calcium zirconium fluoride CaZrF6 [#67]
functional: GW (G0W0 from r²SCAN)
computed widest gap near the Fermi level: 10.51 eV
computed gap between filled and empty levels: 10.51 eV